[ωB97X-D3(BJ)] the transition state of the gas-phase protolysis WO(OH)2Cl2 + H2O → WO(OH)3Cl + HCl, singlet path: distance between the H and Cl atoms of the bond being made = 1.43 Å, Mayer bond order of the developing hydrogen–chlorine bond = 0.67
[optB88-vdW on rev-vdW-DF2 geometries] H-passivated Si(110) surface with one H per top-layer Si, ordered monolayer of the alkene C6H12 (Si-H* + R-CH=CH2 → Si-CH2CH2R*, R = butyl), coverage 4.79 molecules nm⁻², 2 per surface cell (remark: this kind of calculation missed its lab check; such changes were mostly too negative): vacuum level shift ΔE_vac on coating, excluding band bending = -0.69 eV
[r2SCAN] trigonal V₂N (vanadium nitride) (No. 162), vacancy-mediated Cr diffusion, substitutional on the V site, paired with a V vacancy, chemical potentials limited by the elemental phases or spontaneous vacancy formation, competing compounds neglected (remark: this method missed its lab check; diffusion in real samples may be far faster): activation energy of diffusion with equilibrium vacancies, V-rich = 5.02 eV, activation energy of diffusion with equilibrium vacancies, N-rich = 3.38 eV
[DD-PBE0 on HSE06 geometries] beta-Si3N4 (P63/m), Ag on Si's site, charge +1, spin 2, about Cs symmetry, nucleus: Si with 4 N at 1.71 to 1.76 Å, 1.76 Å from the atom with the most spin, the higher in axial coupling's size of 2 such (remark: the ground state is unsure; the isotropic part lacks core polarization): ²⁹Si isotropic hyperfine coupling constant = 7.67 MHz, b(²⁹Si) (A∥ = a + 2b) = -0.23 MHz
[optB88-vdW//rev-vdW-DF2] Ru(PF₃)₅ adsorbed on Ru(0001) with an H precoverage of 7.5 nm⁻², cell cross-section 1.59 nm^2 (remark: the same calculation in rev-vdW-DF2 missed its lab check on clean surfaces): E_ad (negative = bound) = -0.82 eV, adsorption energy difference from the bare surface (positive if weaker) = -0.08 eV
[rev-vdW-DF2] Ta(CH₃)₃Cl₂ adsorbed on the Al-terminated Al₃Ta(110) surface pre-covered by 17.2 H nm⁻², cell cross-section 1.4 nm^2 (remark: this method missed its lab check on clean surfaces; the surface itself rearranges; the layer rearranges into a higher form than its reference, and a lower one may exist; the search may have missed a lower arrangement of the layer; may include a further rebuilding of the surface): E_ad (negative = bound) = -0.69 eV, adsorption energy difference from the bare surface (positive if weaker) = -0.12 eV
[r²SCAN+rVV10] a free-standing (101) film of 8 cation layers cut from polar orthorhombic (Pca21) ZrO2, polar axis c, with 1 HF taken up on each face per 37 Å² cell (remark: not checked against measurements; includes the effect of the field from its faces' net charge; the bare film is only metastable; it may have no barrier to the lower form; only metastable): adsorption energy per HF relative to the bare film (negative if favorable) = -2.856 eV
[HISS] amorphous In₂O₃ containing an O_i defect, at a site where it rests at charge 0 as a peroxide ion, with O bonded to In at 2.20 Å, In at 2.49 Å, In at 2.58 Å, In at 2.65 Å, and O bonded to In at 2.21 Å, In at 2.27 Å, In at 2.31 Å (remark: a learned potential made the glass; not checked against measurements, and a related check on crystals missed; one site in one model): (0/2−) transition level below the conduction band = 0.98 eV, (0/2−) transition level above the valence band = 1.87 eV
[RPBE ΔSCF on r²SCAN+rVV10 geometries] bare Mo(110), O atom (bonded to C and Ru, and to 2 Mo of the surface) of intact adsorbed Ru(acac)3, coverage 0.65 per nm² (remark: not checked against measurements; partly dissociated, with a bond stretched by over 18%; at best metastable, as a reacted form is lower): XPS chemical shift of O 1s vs. O bonded to 2 H in H₂O(g) (adsorbate-free surface work function added) = -3.72 eV
[r2SCAN] amorphous InGaZnO_x (In/Ga/Zn molar ratio 1/1/2), O atom (bonded to 1 In and 2 Zn; 2.81 Å from the defect) at interstitial H (charge -1; as H on metal; nearest metals Zn at 1.7 Å, Ga at 1.7 Å, Zn at 2.6 Å, Ga at 3.2 Å and In at 3.3 Å) (remark: not checked against measurements; a learned potential made the glass; usually not the lowest form at this charge; includes a lasting rearrangement of the glass; without the cell's charged background, about 0.2 eV higher per unit of positive charge; with the core hole its sign may differ): initial-state O 1s binding energy relative to the average for oxygen in the defect-free film = -0.39 eV, initial-state O 1s core-level shift (CLS) from the same atom's binding energy in the pristine structure = 0.16 eV
[HSE06 + one-dimensional multiphonon theory] α-quartz SiO₂ (No. 154), C–F defect pair (C_O–F_O), net spin moment: 1 μB for charge 0, 0 μB for charge -1 (remark: such values missed their lab check badly, and real capture can be far faster): electron capture cross section by direct multiphonon emission at 300 K for the defect in charge state 0 = 4.9e-23 cm², electron capture cross section by direct multiphonon emission at 150 K for the defect in charge state 0 = 2.1e-23 cm², electron capture cross section by direct multiphonon emission at 450 K for the defect in charge state 0 = 2.1e-22 cm², electron trapping coefficient at 300 K via direct multiphonon emission, trap charge state 0 prior to capture = 8.2e-16 cm³/s, activation energy of the electron capture cross-section near 300 K, charge state 0 = 0.07 eV
[r²SCAN on HSE06 geometries] θ-Al₂O₃ (No. 12), Ga–H defect pair (Ga_Al–Hᵢ), charge 0, spin 1/2, on the Al site with 4 O at a mean 1.77 Å, about C1 symmetry, nucleus: O with 3 Al at 1.77 to 1.88 Å, 2.22 Å from the atom with the most spin (remark: this charge is never the stable one): ¹⁷O NQCC = 2.81 MHz, spin-up minus spin-down electron count in the atom's Voronoi cell = 0.039 electrons